Compound, Space group, System, Theory, Remark, Result
monoclinic HfO2, -, "pair made of F at the O position and a vacancy on the O sublattice, 4-fold Hf-coordinated O site (mean distance 2.20 Å) and 3-fold Hf-coordinated O site (mean distance 2.08 Å), total magnetic moment 1 μB for q = 0 and 0 μB for q = -1", DD-r2SCAN, such values missed their lab check, vertical photoionization energy (electron release from charge -1) 1.41 eV
InGaZnO4, #10, "pair made of Al at the Zn position and a vacancy on the O sublattice, ordered cations, at the O site with nearest neighbours 3 In + 1 Zn (d_avg = 2.12 Å), spin moment 0 μB in the +3 charge state and 1 μB in the +2 charge state", DFT-r2SCAN, one charge is never the lowest (negative U); the pair isn't bound at some charges; such energies were too low in their lab check, vertical photoionization energy (electron release from charge +2) 1.18 eV; vertical emission energy if radiative (hole capture at charge +2) 0.61 eV